First-principles data

formula, space group, method, mean Pd–neighbor distance (13 nearest neighbors) [Å]
Pd₂AuCu₄, "Cmcm, orthorhombic", DFT-r2SCAN, 2.758